Formula, System, Theory, Ionisation energy (vertical) [eV], AIE [eV]
gaseous BCl2I, name: dichloroiodoborane, PBE0-D3(BJ)//ωB97X-D3(BJ), 9.86, 9.67